DFT results

[PBE] monoclinic HgZnGaSb2 [P2/m]: electronic DOS in a window of about ±0.2 eV centered on the Fermi energy = 0.418 states/eV per atom
[vdW-DF-C09] CuZnSn2O6 [R3]: electronic DOS in a window of about ±0.2 eV centered on the Fermi energy = 0.399 states/eV per atom, near-E_F spin polarization = -99.61 %, maximum local spin moment = 0.595 Bohr magnetons
[PBE] rhombohedral Zr2V3N5 [R-3m], in the unit cell of Zr2Nb3N5 (remark: doubtful): electronic DOS in a window of about ±0.2 eV centered on the Fermi energy = 0.921 states/eV per atom, near-E_F spin polarization = 19.84 %, maximum local spin moment = 1.366 Bohr magnetons
[PBE] cubic ScNbIr6B [F-43m]: electronic DOS in a window of about ±0.2 eV centered on the Fermi energy = 0.402 states/eV per atom
[PBE] orthorhombic MnFePtPd [Pmmm], in the unit cell of MnFePtNi: electronic DOS in a window of about ±0.2 eV centered on the Fermi energy = 1.114 states/eV per atom, near-E_F spin polarization = -19.92 %, maximum local spin moment = 3.261 Bohr magnetons
[LDA] cubic Fe3RhN [Pm-3m]: electronic DOS in a window of about ±0.2 eV centered on the Fermi energy = 1.273 states/eV per atom, near-E_F spin polarization = -4.07 %, maximum local spin moment = 1.841 Bohr magnetons
[PBEsol] tetragonal ordered W0.5Mo0.5O3 [P4/mmm], 3 GPa: electronic DOS in a window of about ±0.2 eV centered on the Fermi energy = 0.082 states/eV per atom
[PBEsol] orthorhombic HfNiSi2 [Pmn21], +1.5% biaxial strain in (001), no Poisson relaxation: electronic DOS in a window of about ±0.2 eV centered on the Fermi energy = 0.301 states/eV per atom, E_strain = 7.469 meV atom⁻¹, avg. in-plane stress (+ = tension) = 5.657 GPa
[PBE] rhombohedral Nb3V3As2 [R32], +0.8% uniaxial deformation along [11-20] (remark: doubtful): electronic DOS in a window of about ±0.2 eV centered on the Fermi energy = 0.568 states/eV per atom
[PBE] cubic AgSn [Pm-3m], in the unit cell of AgPb: electronic DOS in a window of about ±0.2 eV centered on the Fermi energy = 0.397 states/eV per atom, ⟨v_F⟩ = 10.88 10⁵ m/s, elastic tensor component C11 = 37.88 GPa, elastic tensor component C12 = 41.90 GPa, elastic tensor component C44 = 4.11 GPa
[LAK] tetragonal WReO6 [P4/mmm]: electronic DOS in a window of about ±0.2 eV centered on the Fermi energy = 0.172 states/eV per atom
[r²SCAN] trigonal NbCrC [P3m1]: electronic DOS in a window of about ±0.2 eV centered on the Fermi energy = 0.475 states/eV per atom, ⟨v_F⟩ = 3.893 10⁵ m/s
[PBEsol] MoSi2-type Au2Al, -3% uniaxial deformation along [001]: electronic DOS in a window of about ±0.2 eV centered on the Fermi energy = 0.257 states/eV per atom, ⟨v_F⟩ = 11.08 10⁵ m/s, E_strain = 4.409 meV atom⁻¹, axial stress under uniaxial loading (tensile positive) = -2.108 GPa
[PBE] trigonal MnFeSe2 [P-3m1], -1.6% uniaxial deformation along [0001] (remark: doubtful): electronic DOS in a window of about ±0.2 eV centered on the Fermi energy = 0.419 states/eV per atom, near-E_F spin polarization = 44.31 %
[r²SCAN] hexagonal CsTaTe3 [P63/mmc]: electronic DOS in a window of about ±0.2 eV centered on the Fermi energy = 0.342 states/eV per atom
[revPBE] cubic NbTiIr4 [F-43m]: electronic DOS in a window of about ±0.2 eV centered on the Fermi energy = 1.322 states/eV per atom